| Compound | Symmetry | Functional | Electrons per atom (filled shells, Br 4p) | Band centre from the valence band top (filled shells, Br 4p) [eV] |
|---|---|---|---|---|
| Na2InPuBr8 | P2/m | r²SCAN+U | 5.4 | -1.81 |